First-principles data

| compound | symmetry | system | functional | remark | result | lab value |
|---|---|---|---|---|---|---|
| Hg2AgAlTe4 | I-42m | - | LDA | - | average volume per atom 31 Å³/atom | - |
| Mn2W | C2/m | - | PET-OMat-S (machine-learned potential) | - | heat of formation 0.1 eV per atom | - |
| Mg3PdGa2Al3 | P-62m | - | PBEsol | - | average volume per atom 18 Å³/atom | - |
| BiRhI6 | C2 | -2.25% uniaxial strain along [100], other dimensions held | HSE06+D3(BJ) | doubtful: the k-points may have missed a band edge, or a crossing of bands | calculated band gap 1.7 eV | - |
| TaNbAsBi | Pmm2 | - | PET-OMAD-S (machine-learned potential) | - | average volume per atom 20 Å³/atom | - |
| SrMg4S5 | C2/m | - | MACE-MPA-0 (machine-learned potential) | - | heat of formation -1.5 eV per atom | - |
| Rb2TeBr5Cl | I4 | - | PBEsol | - | average electron effective mass 0.46 m0 | - |
| Ti4VCo | P4/mmm | - | PET-OMat-S (machine-learned potential) | - | average volume per atom 15 Å³/atom | - |
| Ti2GaSb3 | P-4m2 | - | PBEsol | - | average volume per atom 20 Å³/atom | - |
| TiPt4Al | Cmmm | - | LAK | - | DOS near EF (about ±0.2 eV) 0.398 states/eV per atom | - |
| Ga2Se3 | I41md | - | PBEsol | - | calculated band gap 1.7 eV | Ga2Se3 (β, Cc): band gap 1.98 eV (300 K, indirect, optical absorption) |
| ordered CdSnP1.5Sb0.5 | C2 | +3% biaxial strain in the (010) plane | PBEsol | - | average volume per atom 28 Å³/atom | - |
| ordered CdSe0.5Te0.5 | I-42d | - | Stillinger-Weber (force field) | without LO-TO splitting | highest phonon wavenumber at q = 0 (without LO–TO splitting) 243 1/cm | - |
| MgCdPd3Si | R3m | - | r2SCAN+rVV10 | - | DOS near EF (about ±0.4 eV) 0.259 states/eV per atom | - |
| Ba2SbBr | P4/mmm | on the lattice of Sr2SbBr | AM05 | - | calculated band gap 0.0 eV | - |
| Rb2PdH6 | Fm-3m | - | M05-2X | - | calculated band gap 6.7 eV | - |